gas-phase dissociative ionization e⁻ + SnCl3(dmae) → SnCl2(dmae)⁺ + Cl + 2 e⁻, dmae: 2-dimethylaminoethoxo / B2GP-PLYP-D3(BJ)//ωB97X-D3(BJ) (remark: not checked against measurements) / thermodynamic threshold energy at 0 K: 10.01 eV
dissociative electron attachment to gas-phase Ti(NH3) giving Ti⁻ + NH3 / B2GP-PLYP-D3(BJ)//ωB97X-D3(BJ) (remark: not checked against measurements) / thermodynamic threshold energy at 0 K: 0.72 eV
gas-phase dissociative electron attachment e⁻ + SiMeF3 → SiF3⁻ + CH3 / CCSD(T)//ωB97X-D3(BJ) (remark: not checked against measurements) / thermodynamic threshold energy at 0 K: 1.99 eV
O atom elimination from MnOBr upon gas-phase electron capture to leave the MnBr⁻ anion / ωB97M-V//ωB97X-D3(BJ) (remark: not checked against measurements; spin-contaminated) / thermodynamic threshold energy at 0 K: 2.42 eV
the gas-phase ion-pair formation e⁻ + GaH(NH3) → Ga(NH3)⁺ + H⁻ + e⁻ / PBE0-D3(BJ)//ωB97X-D3(BJ) (remark: not checked against measurements) / thermodynamic threshold energy at 0 K: 7.15 eV
dissociative (e,2e) reaction of gas-phase GaBr2 leading to neutral GaBr and the Br⁺ ion / CCSD(T)//ωB97X-D3(BJ) (remark: not checked against measurements) / thermodynamic threshold energy at 0 K: 13.15 eV
the gas-phase dissociative electron attachment e⁻ + Ru(CO)(PMe3) → Ru(CO)⁻ + PMe3 / r2SCAN-D4//ωB97X-D3(BJ) (remark: not checked against measurements; a ground state's spin is unsure) / thermodynamic threshold energy at 0 K: 0.74 eV
NH3⁺ + Ni(CO)2 + 2e⁻ fragmentation channel of gas-phase Ni(CO)2(NH3) under electron impact / r2SCAN-D4//ωB97X-D3(BJ) (remark: not checked against measurements) / thermodynamic threshold energy at 0 K: 11.04 eV